| compound | space group | method | calculated minimum direct band gap [eV] |
|---|---|---|---|
| ordered Mg₀.₅Zn₀.₅F₂ | P2₁/c, no. 14 | HSE06 | 7.27 |